DFT results

[PBEsol] MgZnBi, neutral magnesium on the zinc site (Mg(Zn)) in a sheet, 24-atom supercell: near-Fermi-level density of states (DOS, window half-width ≈ 0.4 eV) = 0.222 states/eV per atom
[AM05] Li3AgGa2Al3 in P-62m, #189: near-Fermi-level density of states (DOS, window half-width ≈ 0.4 eV) = 0.286 states/eV per atom